Simulation summary

As-for-Si substitution at the (101) twin interface in TiSi2 with the C54 structure, replacing Si at 2.1 Å from the GB plane, one solute per 0.80 nm² of boundary, axes chosen so that a < b < c
functional: DFT (r2SCAN)
remark: not checked against measurements
segregation energy relative to a substitutional site in bulk TiSi2 (negative = favorable segregation): 0.21 eV

As substituting for Si at the coincidence interface of C54 TiSi2(001) with Ta-terminated WC-type TaN(0001), substituting on the most compressed Si site, one solute atom per 1.38 nm², matched at 7:19 surface cells, rotated by 4.2°, TaN strained by -1.2% and -1.8%, with a the shortest axis and c the longest
functional: DFT (r2SCAN)
remark: not checked against measurements; an idealized interface, with no sites tried inside the TaN; the host has moments that may be an artifact
segregation energy relative to a substitutional site in bulk TiSi2 (negative = favorable segregation): 0.14 eV

S substituting for Si at the metastable form of the coincidence interface of C54 TiSi2(001) with N-terminated wurtzite AlN(000-1), one solute atom per 0.79 nm², matched at 4:9 surface cells, rotated by 0.1°, AlN strained by 2.5% and 1.9%, with a the shortest axis and c the longest
functional: RPBE
remark: not checked against measurements; an idealized interface, with no sites tried inside the AlN; the clean interface may be only metastable; the solute relaxes over 1 Å off that site
ΔE_seg for the lowest-energy segregation site, bulk TiSi2 substitutional reference (negative = attractive): -0.62 eV

Cl replacing Ti at the coherent interface between C54-TiSi2(001) and O-terminated α-quartz SiO2(0001), substituting on the most open Ti site, one solute atom per 0.59 nm², matched at 1:1 surface cells, rotated by 0.1°, SiO2 strained by -2.9% and -3.4%, with a the shortest axis and c the longest
functional: DFT (r2SCAN)
remark: not checked against measurements; an idealized interface, with no sites tried inside the SiO2; may not be fully relaxed; the solute relaxes over 1 Å off that site
segregation energy relative to a substitutional site in bulk TiSi2 (negative = favorable segregation): -4.29 eV

Ti substituting for Si at the coincidence interface of C54 TiSi2(001) with two sheets of graphene, one antisite atom per 0.59 nm², matched at 1:4 surface cells, rotated by 0.1°, graphene strained by -2.8% and -3.4%, with a the shortest axis and c the longest
functional: r²SCAN+rVV10
remark: not checked against measurements; an idealized interface, with no sites tried inside the graphene
ΔE_seg for the lowest-energy segregation site, bulk TiSi2 substitutional reference (negative = attractive): -1.84 eV

Al substituting for Ti at the coincidence interface of C54 TiSi2(001) with Ru(0001), one solute atom per 0.79 nm², matched at 1:3 surface cells, rotated by 29.9°, Ru strained by 2% and 1.4%, with a the shortest axis and c the longest
functional: DFT (r2SCAN)
remark: not checked against measurements; an idealized interface, with no sites tried inside the Ru
ΔE_seg for the lowest-energy segregation site, bulk TiSi2 substitutional reference (negative = attractive): -1.84 eV

Ti substituting for Si at the coincidence interface of C54 TiSi2(001) with Ti-terminated TiN(111), one antisite atom per 1.38 nm², matched at 7:19 surface cells, rotated by 4.2°, TiN strained by -3.1% and -3.6%, with a the shortest axis and c the longest
functional: DFT (r2SCAN)
remark: not checked against measurements; an idealized interface, with no sites tried inside the TiN; a lower, rearranged form isn't counted; may not be fully relaxed; the host has moments that may be an artifact; the interface was relaxed in a higher electronic state
ΔE_seg for the lowest-energy segregation site, bulk TiSi2 substitutional reference (negative = attractive): -0.76 eV

Cl substituting for Si at the coincidence interface of C54 TiSi2(001) with Si-terminated 3C-SiC(111), substituting on the most compressed Si site, one solute atom per 0.59 nm², matched at 3:7 surface cells, rotated by 10.7°, SiC strained by 1.6% and 1%, with a the shortest axis and c the longest
functional: DFT (r2SCAN)
remark: not checked against measurements; an idealized interface, with no sites tried inside the SiC
segregation energy relative to a substitutional site in bulk TiSi2 (negative = favorable segregation): -0.35 eV